Cu(Zr) Σ11 (332)/[11̄0] symmetric tilt grain boundary, fcc Cu host with Zr at the boundary, solute swapped for a Cu atom 3.6 Å from the plane of the boundary, one per 1.20 nm² of boundary area by r2SCAN meta-GGA (remark: this method missed its lab check) -> impurity segregation energy with respect to the substitutional position in bulk Cu (negative = attractive) -0.45 eV
interfacial Na in the Cu(111)/Si₃N₄(0001) coincidence interface (beta polymorph of Si₃N₄), A = 0.50 nm² per solute, coincidence lattice of 9:1 surface meshes, azimuthal rotation 0°, Si₃N₄ strained by -0.3% and -0.3% by DFT (PBEsol) (remark: not checked against measurements; an idealized interface, with no sites tried inside the Si3N4) -> solute segregation energy to the lowest-energy site from a substitutional site in bulk Cu (negative if bound) -1.25 eV
Cl at the coincidence-site interface formed by joining Cu(111) to Mo(110), 1 solute per 1.11 nm², 10:8 surface unit cell match, twist angle 5.3°, Mo strain 0.3% and -1.7% by r2SCAN meta-GGA (remark: not checked against measurements; an idealized interface, with no sites tried inside the Mo) -> solute segregation energy to the lowest-energy site from a substitutional site in bulk Cu (negative if bound) -0.46 eV
Pd at the coincidence interface of Cu(111) with Al-terminated wurtzite AlN(0001), substituting on the most open Cu site, one solute atom per 0.72 nm², matched at 13:9 surface cells, rotated by 13.9°, AlN strained by -2.2% and -2.2% by r2SCAN meta-GGA (remark: not checked against measurements; an idealized interface, with no sites tried inside the AlN) -> impurity segregation energy with respect to the substitutional position in bulk Cu (negative = attractive) -0.40 eV
In-segregated Cu(001)/TiN(001) coincidence interface, on the highest-compression Cu site, 1 solute per 0.83 nm², 13:9 surface-cell ratio, 33.7° in-plane rotation, TiN under 1.5% and 1.5% strain by r2SCAN meta-GGA (remark: not checked against measurements; an idealized interface, with no sites tried inside the TiN) -> impurity segregation energy with respect to the substitutional position in bulk Cu (negative = attractive) -0.31 eV
Re at the Cu/TaN coincidence phase boundary, (111) plane of Cu against the Ta-terminated (0001) plane of WC-type TaN, on the highest-compression Cu site, 1 solute per 0.66 nm², 4:3 surface-cell ratio, 30° in-plane rotation, TaN under -0.6% and -0.6% strain by r2SCAN meta-GGA (remark: not checked against measurements; an idealized interface, with no sites tried inside the TaN) -> impurity segregation energy with respect to the substitutional position in bulk Cu (negative = attractive) -0.25 eV
Sn at the coincidence interface of Cu(111) with two sheets of 2H-MoS2, substituting for Cu 1.2 Å from the interface plane, one solute atom per 1.04 nm², matched at 19:12 surface cells, rotated by 6.6°, MoS2 strained by -0.2% and -0.2% by r2SCAN+rVV10 (remark: not checked against measurements; an idealized interface, with no sites tried inside the MoS2) -> impurity segregation energy with respect to the substitutional position in bulk Cu (negative = attractive) 0.13 eV
Nb at the metal/ceramic-type coincidence boundary joining Cu(111) to the Si-terminated (111) face of 3C-SiC, solute on an Cu site 1.0 Å from the interface, one per 0.72 nm², 13:9 cell match, 13.9° rotation, SiC strain -1.4% and -1.4% by r2SCAN meta-GGA (remark: not checked against measurements; an idealized interface, with no sites tried inside the SiC) -> impurity segregation energy with respect to the substitutional position in bulk Cu (negative = attractive) -1.22 eV
Ca at the coincidence interface of Cu(111) with bcc Ta(110), substituting on the most open Cu site, one solute atom per 0.78 nm², matched at 14:10 surface cells, rotated by 10.2°, Ta strained by 3.1% and -2.7% by r2SCAN meta-GGA (remark: not checked against measurements; an idealized interface, with no sites tried inside the Ta) -> impurity segregation energy with respect to the substitutional position in bulk Cu (negative = attractive) 0.11 eV
Ru at the coincidence-site interface formed by joining Cu(111) to W(110), 1 solute per 1.11 nm², 10:8 surface unit cell match, twist angle 5.3°, W strain -0.3% and -2.3% by DFT (PBEsol) (remark: not checked against measurements; an idealized interface, with no sites tried inside the W) -> solute segregation energy to the lowest-energy site from a substitutional site in bulk Cu (negative if bound) -0.96 eV